Calculated properties

With transition-state theory on r2SCAN+rVV10 (no better than guessing on published processes), we obtain for the initial uptake of tetrakis(dimethylamido)hafnium after the inhibitor 1,3-diisopropylimidazol-2-ylidene (100 Pa; a full layer wherever it stays) on bare W(110) versus amorphous Si3N4 with 4.3 NH2 and 4.3 NH per nm² (precursor at 10 Pa) (remark: this method missed its lab check on sticking probabilities; first steps on ideal surfaces, not a film's selectivity; one patch of a glass that a learned potential made; the slab has a lower form; this approach missed its lab check on selectivity; uptake on W(110) may be too high) a log10 of the relative uptake rate on W(110) versus Si₃N₄ at 150 °C of -3.3, a log10 of the relative uptake rate on W(110) versus Si₃N₄ at 250 °C of -3.0 and a log10 of the relative uptake rate on W(110) versus Si₃N₄ at 350 °C of -2.6.